We ran HSE06 hybrid DFT on the point defect S_Zn in zinc-blende ZnS (net spin 0 μB at charge +2 and 1 μB at charge +1) (remark: the spin is unsure) and found that its transition level above valence band (+2/+1) is 0.25 eV and its transition level below conduction band (+2/+1) is 3.12 eV. When an S atom (in ClOS; bonded to O and Cl, and to O of the surface) of reacted SOCl2 (split into ClOS (on O and Zr) and Cl (on Zr)) on clean (1̄11) face of ZrO₂ in the monoclinic phase (coverage 0.75 per nm²) is calculated with r2SCAN ΔSCF on r2SCAN+rVV10 geometries (remark: not checked against measurements; other products may be lower), the initial-state part of the S 2p3/2 shift (relative to S bonded to O and 2 Cl in gaseous SOCl2) is 0.03 eV. We ran HSE06 ΔSCF on r2SCAN+rVV10 geometries on an F atom (bonded to Hf of the surface) of reacted HF (split into F (on Hf) and H (on O)) on bare a-HfO₂ (coverage 0.84 per nm²) (remark: not checked against measurements; one small patch, and a learned potential made the glass; other products may be lower) and found that its core-level F 1s binding-energy shift (relative to F bonded to H in gaseous HF) is -4.73 eV. When thermal ALD of ruthenium on Ru(0001) with bis(ethylcyclopentadienyl)ruthenium as the precursor and HCOOH as the co-reactant (doses: 10 Pa for 2 s then 100 Pa for 10 s, with 5 s purges) is calculated with a mean-field microkinetic model on rev-vdW-DF2 (worse than guessing on published processes) (remark: this model missed its lab check; the model has no sink for the precursor's carbon, so any that stays limits growth; no growth of Ru, with solid C favoured; that may be false, as this functional puts deposition too far uphill), the net Ru growth per cycle (300 °C) is 0.020 atoms/nm². We ran PBEsol on HSE06 geometries on the Hf_Al-v_Al associate in w-AlN (charge 0, spin 1, about Cs symmetry, nucleus: Al with 4 N at 1.87 to 1.89 Å, 1.87 Å from the atom with the most spin, mean of 2 alike, the higher in isotropic coupling's size of 2 such) and found that its quadrupole coupling eQVzz/h of ²⁷Al is 2.88 MHz and its net spin on the atom (in its Voronoi cell) is 0.001 electrons. We ran DFT (PBEsol) on the band of the O-H stretch of weakly hydrogen-bonded OH bonded to Si (the higher in wavenumber of 2 such; 3 modes per cell) at the reacting site before the step O-H* + Hf(OiPr)4 → O-Hf(OiPr)3* + iPrOH on α-cristobalite SiO₂(101) surface with 4.9 single silanol groups per nm² (1.6 nm² cell) and found that its mean length of the stretching bonds is 0.979 Å. When AlCl₃F* → AlCl₂F* + Cl* on Al/Ru-terminated RuAl(110) is calculated with harmonic transition-state theory on rev-vdW-DF2 (remark: this method missed its lab check on barriers), the log10 of the forward rate constant in s⁻¹ (200 °C) is 10.8, the log10 of the forward rate constant in s⁻¹ (300 °C) is 11.2, the log10 of the forward rate constant in s⁻¹ (400 °C) is 11.4 and the log10 of the backward rate constant in s⁻¹ (300 °C, per site at unit coverages) is 7.0. When the hydroxylated (111) surface of bixbyite Y₂O₃ with 3.1 bridging OH groups per nm², following adsorption of 4.1 HCl per nm² (1.94 nm² cell) is calculated with rev-vdW-DF2//r2SCAN+rVV10 (remark: a rebuilt layer, which a real surface needn't reach), the shift of the vacuum level from the unmodified surface (against the potential deep in the slab) is 0.95 eV. When a Ga atom (neighbours O at 1.81, 1.84 and 1.86 Å; nearest metal Ga at 2.73 Å; 1.86 Å from the defect) with the most spin in its sphere at an O vacancy with one H 2.2 Å away (charge 0; as H on metal; the missing O was bonded to 2 Ga and 1 Zn; the metals nearest to the vacant site are Ga at 1.8 Å, Ga at 2.0 Å, Zn at 2.4 Å, Ga at 3.1 Å and Ga at 3.1 Å) in non-crystalline Ga-Zn oxide of metal composition Ga:Zn = 5:1 is calculated with HSE06 on r2SCAN geometries (remark: a learned potential made the glass; this form is never the stable one in HSE06), the net s spin on the atom (in its PAW sphere) is 0.053 electrons, the net p spin on the atom (in its PAW sphere) is 0.094 electrons and the net d spin on the atom (in its PAW sphere) is 0.019 electrons. When an O atom (bonded to 2 Ga and 1 Zn; 2.85 Å from the defect) at interstitial H (charge -1; as H on metal; nearest metals Zn at 1.7 Å, Zn at 1.7 Å, Zn at 3.2 Å, Ga at 3.3 Å and Ga at 3.3 Å) in non-crystalline Ga-Zn oxide of metal composition Ga:Zn = 1:1 is calculated with r2SCAN meta-GGA (remark: not checked against measurements; a learned potential made the glass; usually not the lowest form at this charge; without the cell's charged background, about 0.2 eV higher per unit of positive charge; with the core hole its sign may differ), the initial-state O 1s binding-energy shift (relative to its element's mean in the defect-free film) is 0.06 eV and the initial-state O 1s binding-energy shift (relative to the same atom without the defect) is -0.03 eV. We ran r2SCAN meta-GGA on C_Si–H complex near the SiO₂/4H-SiC(112̄0) interface (0.9 Å into the 4H-SiC from interface 1) (remark: one site in one model; shallow levels aren't counted) and found that its stable charge with the Fermi level at the VBM of 4H-SiC is 1 e and its stable charge with the Fermi level at the CBM of 4H-SiC is -1 e. We ran r2SCAN meta-GGA on dissolved In in NbC (space group Fm-3m) (rich limits set by the pure elements or spontaneous vacancies, ignoring other compounds) (remark: this method missed its lab check; this route is in doubt) and found that its equilibrium activation energy of diffusion by Nb vacancies, from its most stable site (Nb-rich) is 7.16 eV, its equilibrium activation energy of diffusion by C vacancies, from its most stable site (Nb-rich) is 6.21 eV, its equilibrium activation energy of diffusion by Nb vacancies, from its most stable site (C-rich) is 7.10 eV and its equilibrium activation energy of diffusion by C vacancies, from its most stable site (C-rich) is 6.40 eV. We ran r2SCAN ΔSCF on HSE06 geometries on an O atom (bonded to 2 Si at 1.63 Å with an angle of 128°; 1.5 Å from the defect's centre; 1.8 Å into the amorphous SiO2 from the interface) at a regular Si-Si bond with added 2 F (charge 0; 1.1 Å into the amorphous SiO2 from the interface) in a stack of SiO₂/Si(001) (remark: atoms' shifts narrowly missed their lab check; one small model of the interface; atoms move off their sites) and found that its core-level O 1s binding-energy shift (relative to the same atom without the defect) is 0.15 eV. When a Zn atom (neighbours O at 1.95, 1.96 and 1.97 Å; nearest metal Zn at 2.79 Å; 2.14 Å from the defect) at an O vacancy with one H 3.8 Å away (charge 0; as H on metal; the missing O was bonded to 1 In and 2 Zn; the metals nearest to the vacant site are Zn at 1.8 Å, In at 1.9 Å, Zn at 2.1 Å, Zn at 2.5 Å and Zn at 3.2 Å) in low-density amorphous InGaZnO₄ (5.24 g/cm³) is calculated with HSE06 on r2SCAN geometries (remark: not checked against measurements; a learned potential made the glass; the isotropic part lacks core polarization; this form is never the stable one in HSE06), the isotropic ⁶⁷Zn hyperfine coupling is 34.8 MHz, the principal ⁶⁷Zn hyperfine value (smallest in size) is 29.2 MHz, the principal ⁶⁷Zn hyperfine value (middle in size) is 31.6 MHz and the principal ⁶⁷Zn hyperfine value (largest in size) is 43.5 MHz. We ran r2SCAN with HSE06 band edges on the point defect Sc_B in Al₇BN₈ (space group Cm, no. 8) (an ordered alloy, in the growth that favours it most, with chemical potentials relative to the elements of -1.98 eV for Sc and -0.37 eV for B) (remark: the host itself is unstable; the chemical potentials are unsure; not converged with the cell's size; not checked against measurements) and found that its formation energy with Fermi level at valence band top (charge 0) is -1.55 eV and its formation energy with Fermi level in mid gap is -1.55 eV. We ran r2SCAN meta-GGA on the Al-H pair (Al on Mo's site and interstitial H) in Mo (space group Im-3m) (108-site supercell, 2.83 Å apart, sharing 2 host neighbours, H beside 4 Mo) and found that its shortest H-Mo distance is 1.83 Å. We ran RPBE//r2SCAN+rVV10 on the etch step (*N)2SiF2 + HCl(g) → (*N)SiClF2 + *NH (HCl breaking the Si-N back bond; once the site has reacted with 1 HF) on non-crystalline Si₃N₄ with surface concentrations [NH₂] = 4.3 nm⁻² and [NH] = 4.3 nm⁻² (at the Si that starts bonded to F at 1.59, F at 1.61, N at 1.73 and N at 1.75 Å, whose 1.73 Å bond breaks, 1.16 nm² cell) (remark: r2SCAN+rVV10 missed its lab check on barriers; a higher saddle may lie on the way; a proton is already shared or passed in the adsorbed state; its edge-sharing tetrahedra may be unusually reactive; one patch of a glass that a learned potential made; one site of one small amorphous model; the surface is metastable, as it has a lower form) and found that its activation barrier (from the adsorbed state) is 1.81 eV. When interstitial O near the interface of amorphous HfO2 on amorphous In2O3 (5.0 Å into the amorphous In2O3 from interface 2, bonded to 2 In + 1 O at charge +2, bonded to 3 In at charge -2) is calculated with TASK (remark: one site in one model; includes a wider rearrangement of the stack; the defect moves or rebonds away from this site; not converged with the cell's size; its depth differs with its charge; the same calculation in HSE06 missed its lab check), the effective correlation energy U (charge +1) is -0.53 eV and the effective correlation energy U (charge 0) is 1.37 eV. When a Zn atom (bonded to 3 O and 1 H; to 4 O without the defect; 1.69 Å from the defect) at an O vacancy holding one H (charge -1; as H on metal; the missing O was bonded to 2 In and 2 Zn; nearest metals In at 2.0 Å, Zn at 2.0 Å, In at 2.1 Å, Zn at 2.3 Å and Ga at 3.4 Å) in amorphous In-Ga-Zn-O (In:Ga:Zn = 2:1:2) is calculated with r2SCAN meta-GGA (remark: not checked against measurements; a learned potential made the glass; it may ionize in a larger cell; metals trap two of the electrons, and in HSE06 such forms are almost never as stable as charge +1; without the cell's charged background, about 0.2 eV higher per unit of positive charge; with the core hole its sign may differ), the initial-state Zn 1s binding-energy shift (relative to its element's mean in the defect-free film) is 0.66 eV and the initial-state Zn 1s binding-energy shift (relative to the same atom without the defect) is 0.79 eV. When a short-circuited WN(0001)/Al₀.₈₆B₀.₁₄N(0001)/WN(0001) capacitor with a wurtzite film and W-terminated electrodes (8 cation planes thick, ordered alloy with zigzag chains of the rarer cation, NiAs-type WN strained to fit the film, single domain) is calculated with TASK on r2SCAN+rVV10 geometries (remark: not checked against measurements; the electrode is strained by up to 5.5%; an interface reacted), the out-of-plane electric field in the film (negative if it opposes the polarization) is 1.7 MV/cm. We ran r2SCAN+rVV10 on a polar tetragonal (P4mm) PbZr₀.₅Ti₀.₅O₃(001) slab between the (001) faces of two short-circuited iridium electrodes (16 cation planes thick, ending in (Zr,Ti)O2 below and PbO above, ordered alloy, fcc Ir strained to fit the film, abrupt single-domain model, polarized toward the top interface) (remark: not checked against measurements) and found that its out-of-plane polarization in the film's middle as a share of the bulk's is 102 %. When ruthenium diffusion via vacancies in Al₃Ni₂ (space group P3̄m1, no. 164) (on Ni's site, paired with a vacancy of Ni) is calculated with optB86b-vdW on r2SCAN geometries (remark: not checked against measurements), the solute-vacancy binding energy (positive if they attract) is 0.09 eV. When the gas-phase protonolysis Ti(CH₃CH(CH₃)O)4 + N₂H₄ → Ti(CH₃CH(CH₃)O)3(NH₂NH) + CH₃CH(CH₃)OH is calculated with ωB97M-V//ωB97X-D3(BJ) (remark: this method missed its lab check on transition metals' reaction enthalpies), the reaction enthalpy at 298 K is 44.4 kJ/mol, the Gibbs energy of reaction at 100 °C and 1 bar is 39.5 kJ/mol, the Gibbs energy of reaction at 200 °C and 1 bar is 36.7 kJ/mol, the Gibbs energy of reaction at 300 °C and 1 bar is 33.7 kJ/mol and the Gibbs energy of reaction at 400 °C and 1 bar is 30.3 kJ/mol. When the breakup of adsorbed BOC(CF₃)(CHC(CF₃)(O)) into surface-bound hfac and one B adatom on the rhodium (100) surface (hfac: hexafluoroacetylacetonate) is calculated with optB88-vdW//rev-vdW-DF2 (remark: the same calculation in rev-vdW-DF2 missed its lab check), the activation barrier from the adsorbed reactant is 1.08 eV.